First-principles data

When C4H5N2O3P (P21/c) (at 1 GPa) is calculated with AK13 (remark: doubtful), the directionally averaged hole effective mass (harmonic mean) is 4.475 mₑ.

We ran CHGNet 0.3.0 (machine-learned potential) on PtSeO4 (Cmcm, no. 63) (remark: doubtful: the cell is unstable against strain in DFT) and found that its K_0 is 93 GPa.

We ran PET-OMAD-S (machine-learned potential) on KBaMo6S6 (P-6, no. 174) (remark: without LO-TO splitting) and found that its maximum zone-center phonon frequency (no LO-TO splitting) is 340 cm⁻¹.

We ran r²SCAN on MgGeAl2In2O8 (Cm) and found that its E_form is -2.29 eV per atom.

When CdI2-type hafnium(IV) sulfide is calculated with optB88-vdW, the electron band mass is 0.61 mₑ.

When Pd6CuAl2 (Fmmm, no. 69) is calculated with MACE-MPA-0 (machine-learned potential) (remark: without LO-TO splitting), the maximum zone-center phonon frequency (no LO-TO splitting) is 273 cm⁻¹.

We ran r²SCAN on dibismuth tetroxide (C2/c, no. 15) and found that its directionally averaged hole effective mass (harmonic mean) is 2.034 mₑ.

We ran AM05 on CrV2Te4 (C2/m) and found that its mean density of states in a window of roughly ±0.2 eV centred on E_F is 0.685 states/eV per atom, its spin polarisation in the vicinity of the Fermi level is 12.41 % and its largest on-site spin moment is 3.145 μB.